Simulation summary

When the lithium thallium oxide LiTlO (Pmmn, orthorhombic) is calculated with r2SCAN+rVV10, the calculated monolayer bandgap Eg is 0.86 eV, the calculated monolayer direct band gap is 1.55 eV and the calculated single-layer band gap including spin-orbit interaction is 0.81 eV.